formula, symmetry, system, theory, remark, result
hexagonal ordered NbSe1.5Te0.5, P-6m2, "neutral tellurium monovacancy, 36-atom supercell, referenced to the pure elements", vdW-DF-cx, doubtful: it includes the strain energy of another functional's geometry, formation energy 1.21 eV
tetragonal MoNi2Si2, P4/mbm, "substitutional arsenic impurity at the silicon site, substituted fraction x = 1/12", DFT-LDA, -, density of states within about 0.4 eV of the Fermi level 0.311 states/eV per atom
orthorhombic ordered W0.5Mo0.5Te2, Cmm2, -, r2SCAN+rVV10, -, lattice constant a 3.553 Å; lattice constant b 14.52 Å; lattice constant c 6.122 Å; density 8.311 g/cm³; mean distance to the nearest neighbour 2.719 Å; mean spacing of the layers 7.260 Å
rocksalt titanium nitride, Fm-3m, "substitutional rhenium impurity at the titanium site, substituted fraction x = 1/16", DFT-LDA, -, density of states within about 0.4 eV of the Fermi level 0.451 states/eV per atom